formula  case  functional  remark  molecular E_ads, negative for exothermic adsorption [eV]
α-cristobalite SiO2(101) with a surface Si-H density of 4.9 nm⁻²  (dimethylamino)trimethylsilane adsorbed, surface cell area 1.63 nm²  r2SCAN+rVV10  not checked against measurements  -0.43
clean W(110) surface  Si2Cl6 adsorbed on a full inhibitor layer of butanethiol (bound by BuSH → C4H9* + S* + ½ H2; 2.7 per nm²), surface cell area 1.48 nm²  rev-vdW-DF2//r2SCAN+rVV10  not checked against measurements  -0.61
clean Cu(111) surface  tris(dimethylamino)(methyl)silane adsorbed, surface cell area 0.88 nm²  optB88-vdW//r2SCAN+rVV10  not checked against measurements  -0.79
non-crystalline Al2O3 with 7.2 surface OH groups per square nanometer  bis(ethylcyclopentadienyl)ruthenium adsorbed on a full inhibitor layer of butylphosphonic acid (bound by BuPO3H2 + OH* → PC4H10O3* + H2O; 5.4 per nm²), surface cell area 1.11 nm²  rev-vdW-DF2//r2SCAN+rVV10  not checked against measurements; one patch of a glass that a learned potential made; the reference layer relaxed to a lower form; the slab has a lower form  -0.67
clean TiN(100) surface  bis(ethylcyclopentadienyl)ruthenium adsorbed on a full inhibitor layer of acetic acid (bound by AcOH → C2H3O2* + ½ H2; 5.6 per nm²), surface cell area 1.78 nm²  rev-vdW-DF2//r2SCAN+rVV10  not checked against measurements  -0.48
amorphous HfO2 with 6.7 OH per nm²  (cyclopentadienyl)tris(dimethylamido)hafnium adsorbed on a full inhibitor layer of butanoic acid (bound by nPrCOOH + OH* → C4H7O2* + H2O; 5.0 per nm²), 1.19 nm² cell  r2SCAN+rVV10  not checked against measurements; one patch of a glass that a learned potential made  -0.79
clean Co(0001) surface  bis(ethylcyclopentadienyl)ruthenium adsorbed on a full inhibitor layer of 3-hexyne (bound by hexyne → C6H9* + ½ H2; 3.4 per nm²), surface cell area 1.47 nm²  r2SCAN+rVV10  not checked against measurements  -0.75
bare C54-TiSi2(001)  trichloro(cyclopentadienyl)hafnium adsorbed, 1.57 nm² cell  optB88-vdW//r2SCAN+rVV10  not checked against measurements; includes a rearrangement of the surface; the slab has a lower form  -2.86
clean Ru(0001) surface  HfCl4 adsorbed on a full inhibitor layer of trimethylamine (bound by NMe3 → C3H8N* + ½ H2; 3.2 per nm²), surface cell area 1.57 nm²  rev-vdW-DF2//r2SCAN+rVV10  not checked against measurements; it binds more strongly between the inhibitors  -0.38
bare cubic TaN(100), distorted  HfI4 adsorbed, surface cell area 1.54 nm²  RPBE//r2SCAN+rVV10  not checked against measurements; a structure isn't fully relaxed; its electronic state is in doubt; the ideal slab's distortion is peculiar to this cell  -1.67
hydroxylated m-ZrO2(-111) with 4.5 × 10¹⁴ bridging OH/cm²  tetrakis(dimethylamido)hafnium adsorbed on a full inhibitor layer of (dimethylamino)trimethylsilane (bound by SiMe3(NMe2) + H* → SiC3H9* + C2H7N; 3.0 per nm²), less one molecule per cell,, surface cell area 1.33 nm²  rev-vdW-DF2//r2SCAN+rVV10  not checked against measurements; includes a rearrangement of the surface  -0.46
4H-SiC(0001), with one OH on each top Si atom  bis(ethylcyclopentadienyl)ruthenium adsorbed, 0.98 nm² cell  ωB97M-V//r2SCAN+rVV10  not checked against measurements; on the hexagonally stacked one of this polytype's two terraces  -0.89